Calculated properties

Compound  System  Method  Remark  Result
lone zirconium atom on a free-standing one-layer 1H-MoSe₂ membrane with a small pore of two neighbouring missing Se columns  -  r2SCAN+rVV10  this method missed its lab check  transition-state energy for penetration relative to the free atom -5.92 eV; transition-state energy for passing through the sheet, relative to bulk Zr 0.04 eV; energy of the penetration transition state referenced to the adatom on the pristine sheet -3.54 eV
single Ti atom on unsupported pristine trigonal-prismatic (1H) monolayer MoS₂ at 6% equibiaxial tensile strain  -  rev-vdW-DF2 on r2SCAN+rVV10 geometries  the same calculation in r2SCAN+rVV10 missed its lab check; may not be converged; the highest hop lies on one face, not in the crossing  transition-state energy for penetration relative to the free atom -3.32 eV
one O atom on free-standing monolayer h-BN, 21.8° tilt grain boundary (pentagons and heptagons, B–B bonds)  the relaxed defect's two sides differ, and one is called the upper  r2SCAN+rVV10  r2SCAN+rVV10 missed the one such barrier measured; bonds of the sheet break open  transition-state energy for permeation relative to the free atom -4.77 eV; transition-state energy for passing through the sheet, relative to ½ O₂ -1.97 eV; penetration TS energy referenced to an adatom on the defect-free sheet -3.23 eV
one Si atom on free-standing graphene with a single C vacancy whose 3 rim atoms are replaced by N  -  RPBE-D3(0) on r2SCAN+rVV10 geometries  r2SCAN+rVV10 missed the one such barrier measured; partly strain, at r2SCAN+rVV10's lattice constant  transition-state energy for permeation relative to the free atom -2.26 eV; penetration TS energy referenced to an adatom on the defect-free sheet -1.83 eV